First-principles data

## ordered Cd0.2Hg0.6Zn0.2Te (R3m)
PET-OMAD-S (machine-learned potential) results
lowest optical phonon frequency at Γ (imaginary shown as negative): 13.28 cm-1

## C40 tantalum disilicide (P6422)
SevenNet-0 (machine-learned potential) results
lowest optical phonon frequency at Γ (imaginary shown as negative): 79.38 cm-1

## SrCaNI (P-3m1)
DFT (PBEsol) results
B0: 51 GPa

## Rh3P2 (P-4m2)
DFT (PBEsol) results
electronic density of states near the Fermi level (within about 0.2 eV): 0.500 states/eV per atom
ħω_p (directional average): 3.680 eV
intraband plasma energy for polarisation parallel to the basal plane: 3.518 eV
Drude plasma energy ħω_p along the c axis: 3.985 eV
direction-averaged ρλ: 14.79 10⁻¹⁶ Ω m²
basal-plane ρλ: 15.50 10⁻¹⁶ Ω m²

## ordered Cd0.2Hg0.4Zn0.4Se (I-4m2), (001) biaxial strain, ε∥ = +2%, ε⊥ = 0
vdW-DF-cx results
E_strain: 7.953 meV per atom
mean in-plane stress (negative in compression): 2.364 GPa

## Sr2In2Si2PN5 (P1)
r2SCAN+SOC results
volume: 16 Å3/atom

## ordered Cd0.5Zn0.5Se0.75Te0.25 (C2)
r2SCAN meta-GGA results
orientationally averaged effective hole mass (harmonic average): 0.253 m₀
modulus of rigidity (Hill average): 20.70 GPa
polycrystalline Young's modulus (Hill): 55.09 GPa
ν (Hill average): 0.331
speed of sound (longitudinal, polycrystalline): 3.845 km/s

## cubic perovskite potassium trifluoromagnesate, [001], [110] shear strain component = +1.12%
DFT (PBEsol) results
computed bandgap: 7.1 eV